r2SCAN on r2SCAN+rVV10 geometries predicts that an S atom (in CH3S; bonded to C, and to 3 Ru of the surface) of reacted MeSH (split into CH3S (on Ru) and H (on Ru)) on bare Ru(0001) (coverage 0.99 per nm²) (remark: other products may be lower) has a net Bader charge of the sulfur atom in the ground state of -0.31 e, a net Bader charge of the core-ionized sulfur atom, core-hole charge included of -0.35 e and a gain in QTAIM electron population of the adsorbate due to the core hole (exaggerates the charge transfer) of 0.90. DFT (r2SCAN) predicts that sulfur in an interstitial position (S_{i}) in Mo (space group Im-3m) (most stable site, S next to 6 Mo) has a partial charge on sulfur from Bader analysis of -1.20 e and a volume of the S atom's Bader basin of 13.0 Å3. DFT (r2SCAN) gives a vacancy–carbon defect pair (Vac_{W}–C_{S}) in tungstenite (WS2) (space group P6_3/mmc) (2H polytype, at the measured lattice, charge 0, atom: S with 1 C at 1.80 Å and 2 W at 2.44 to 2.49 Å, 1.6 Å from the defect) a net Bader charge on S in the ground state of -0.19 e and a defect-induced change in the Bader charge on sulfur of 0.50 e. DFT (r2SCAN) gives a sodium–sulfur defect pair (Na_{i}–S_{O}) in α-quartz SiO2 (charge -1, atom: S with 1 Si at 1.99 Å and 1 Na at 2.54 Å, part of the defect) a net Bader charge on S in the ground state of -1.41 e. DFT (r2SCAN) gives S on O's site at the prismatic stacking fault on (11-20) in ZnO (space group P63mc) (with a shift of 1/2[1-101], charge 0) a net atomic charge of S from Bader analysis, site nearest the fault plane of -1.03 e, a shortest interatomic distance from S at the site adjacent to the fault plane (closest site) of 2.237 Å, a QTAIM charge of S at a site remote from the fault of -1.00 e, a nearest-neighbor distance of S far from the fault of 2.243 Å and a V_rel (far from the fault) of 11.9 Å3. r2SCAN on r2SCAN+rVV10 geometries predicts that an S atom (in C2H5S; bonded to C, and to 2 In of the surface) of the adsorbed product of the step OH* + EtSH → SEt* + H2O on hydroxylated (111) surface of bixbyite-type In2O3 with a bridging OH coverage of 3.4 nm⁻² (coverage 0.56 per nm²) (remark: the product may have lower forms) has a net Bader charge of the sulfur atom in the ground state of -0.55 e, a net Bader charge of the core-ionized sulfur atom, core-hole charge included of -0.33 e and a gain in QTAIM electron population of the adsorbate due to the core hole (exaggerates the charge transfer) of 0.40. DFT (r2SCAN) gives the S–vacancy complex in Rh (space group Fm-3m) (S next to 8 Rh) a partial charge on sulfur from Bader analysis of -0.34 e and a volume of the S atom's Bader basin of 13.6 Å3. DFT (r2SCAN) predicts that a vacancy–vacancy defect pair (Vac_{S}–Vac_{Mo}) in 2H-MoS2 (space group P6_3/mmc) (2H polytype, at the measured lattice, charge 0, atom: S with 2 Mo at 2.35 to 2.36 Å, 2.5 Å from the defect) has a net Bader charge on S in the ground state of -0.56 e and a defect-induced change in the Bader charge on sulfur of 0.06 e. r2SCAN on r2SCAN+rVV10 geometries predicts that an S atom (bonded to H and C, and to Ir of the surface; donating an H bond to O) of intact adsorbed BuSH on p(2×2)-O/Ir(111) (0.25 ML, fcc hollow) (coverage 0.98 per nm²) has a net Bader charge of the sulfur atom in the ground state of 0.11 e, a net Bader charge of the core-ionized sulfur atom, core-hole charge included of -0.08 e and a gain in QTAIM electron population of the adsorbate due to the core hole (exaggerates the charge transfer) of 0.63. r2SCAN on r2SCAN+rVV10 geometries gives an S atom (bonded to 2 H, and to Hf of the surface) of intact adsorbed H2S on amorphous HfO2 with 6.7 OH groups/nm² (coverage 0.84 per nm²) (remark: one small patch, and a learned potential made the glass) a net Bader charge of the sulfur atom in the ground state of -0.04 e, a net Bader charge of the core-ionized sulfur atom, core-hole charge included of -0.08 e and a gain in QTAIM electron population of the adsorbate due to the core hole (exaggerates the charge transfer) of 0.19. r2SCAN (VASP) gives substitutional S solute on the Si site at a coherent (111) twin boundary in Si (space group Fd-3m) (charge 0) a net atomic charge of S from Bader analysis, site nearest the fault plane of -1.0 e, a d_min(S–Si) at the site closest to the fault plane of 2.449 Å, a distance of the S atom from its nominal position when occupying the site nearest the fault plane of 0.00 Å, a QTAIM charge of S at a site remote from the fault of -1.0 e, a shortest S–Si bond length far from the fault of 2.438 Å and an off-site shift Δr(S) at a site remote from the fault of 0.01 Å.